Computed values

## α-aluminum oxide (No. 167), complex formed by the Al vacancy and Hf replacing Al, charge -1, spin 1/2, about C1 symmetry, nucleus: O with 3 Al at 1.76 to 1.84 Å, 2.7 Å from the atom with the most spin
PBEsol on HSE06 geometries results
Fermi contact hyperfine coupling a_iso of ¹⁷O: -2.18 MHz
anisotropic ¹⁷O hyperfine coupling constant b (A∥ = a + 2b): -4.56 MHz
quadrupolar coupling constant χ of oxygen-17: 3.43 MHz
integrated spin magnetization in the atom's Voronoi volume: 0.040 electrons

## bare Ru(0001) surface, band of the symmetric C-H stretch of CH3 bonded to three Ru (one mode per cell) at the reacting site after the step OMe* → O* + CH3* (earlier: OMe is adsorbed alone), cell covering 1.0 square nanometres
r2SCAN+rVV10 results
remark: such values missed their lab check in r2SCAN+rVV10; the product may have lower forms
harm. freq.: 2778 1/cm
anharmonic frequency (Morse estimate): 2633 1/cm
harmonic vibrational frequency upon H-to-D isotopic substitution: 1992 1/cm

## an O vacancy near the interface of orthorhombic HfO2(100) on amorphous SiO2, 0.6 Å into the amorphous SiO2 from interface 1, total charge +1, reaction: H in the O vacancy → the vacancy + H on a nearby anion
HISS + transition-state theory with a kT/h prefactor results
remark: one path at one site in one model; not checked against measurements
log10 of the forward rate constant (s⁻¹) from the ZPE-corrected barrier at 125 °C: -19.0
log10 of the forward rate constant (s⁻¹) from the ZPE-corrected barrier at 400 °C: -5.7
log10 of the ZPE-corrected reverse rate constant in s⁻¹ at 125 °C: 7.1
log10 of the ZPE-corrected reverse rate constant in s⁻¹ at 400 °C: 9.7

## bare (010) β-Ga2O3, surface Ga atom (bonded to 3 O, and to N of the adsorbate; 0.3 Å below the adsorbate-free surface's top heavy atom) beside reacted SiH(NMe2)3 (split into C4H12N2Si (on Ga and O), H (on Ga) and C2H6N (on Ga)), adsorption density 0.73 nm⁻²
HSE06 ΔSCF on r2SCAN+rVV10 geometries results
remark: its lab check passed, but had no case like this; the surface is metastable, as it has a lower form; other products may be lower
binding energy offset of the gallium 2p3/2 photoemission peak from the substrate's own peak: 0.07 eV

## hydroxylated α-cristobalite SiO2(101) (single silanols, 4.9 OH/nm²), adsorbed product of the step O-Mn(EtCp)* + H2O → O-Mn(OH)* + EtCpH (earlier: Mn(EtCp)2 binds at O-H and loses EtCp as EtCpH), adsorption density 0.61 nm⁻²
r2SCAN on r2SCAN+rVV10 geometries results
remark: the product may have lower forms
vacuum-level shift upon adsorption (vs. the adsorbate-free surface): -0.35 eV

## ordered Hf0.5Zr0.5O2 (No. 7), complex formed by Si replacing Hf and N replacing O, polar orthorhombic phase, Hf and Zr in alternate (001) planes, charge +2, spin 1/2, on the O site with 2 Hf and 2 Zr at a mean 2.19 Å, about C1 symmetry, nucleus: O with 1 N at 1.36 Å, 1 Zr at 2.15 Å and 1 Hf at 2.24 Å, 1.36 Å from the atom with the most spin
PBEsol on HSE06 geometries results
Fermi contact hyperfine coupling a_iso of ¹⁷O: -10.4 MHz
anisotropic ¹⁷O hyperfine coupling constant b (A∥ = a + 2b): -37.0 MHz
quadrupolar coupling constant χ of oxygen-17: -10.6 MHz
integrated spin magnetization in the atom's Voronoi volume: 0.218 electrons

## H-Ge(111) surface with each top Ge atom singly terminated, etch step Cl2(g) → Cl (on a further Ge) + Cl (on the site's neighbour Ge), with the surface's Ge-Ge and Ge-Ge parted, and Ge-H formed (the first reaction of Cl2 near the Ge-Ge back bond of (*Ge)3GeH), computational cell spanning 1.25 nm² in the surface plane
transition-state theory on rev-vdW-DF2//r2SCAN+rVV10 results
remark: r2SCAN+rVV10 missed its lab check on barriers; a lower path may exist; another bond may react more easily
base-10 logarithm of the reaction rate in s⁻¹ per unoccupied site, starting from the gaseous reactant at 1 Torr and 25 °C: 3.1
base-10 logarithm of the reaction rate in s⁻¹ per unoccupied site, starting from the gaseous reactant at 1 Torr and 250 °C: 2.8
base-10 logarithm of the reaction rate in s⁻¹ per unoccupied site, starting from the gaseous reactant at 1 Torr and 600 °C: 2.9
log₁₀ of the surface reaction rate constant k (s⁻¹) from the adsorbed state at 25 °C: 8.1
log₁₀ of the surface reaction rate constant k (s⁻¹) from the adsorbed state at 250 °C: 9.9
log₁₀ of the surface reaction rate constant k (s⁻¹) from the adsorbed state at 600 °C: 10.9

## bare monoclinic HfO2(001), Si atom (in C6H16NSi; bonded to 2 H and N, and to O of the surface) of reacted SiH3(NiPr2) (split into C6H16NSi (on Hf and O) and H (on Hf)), coverage 0.95 per nm²
r2SCAN ΔSCF on r2SCAN+rVV10 geometries results
remark: its lab check passed, but had no case like this; the surface is metastable, as it has a lower form; other products may be lower
E_B(Si 2p3/2) (adsorbate-free surface E_vac = 0, calibrated to one experimental line): 107.17 eV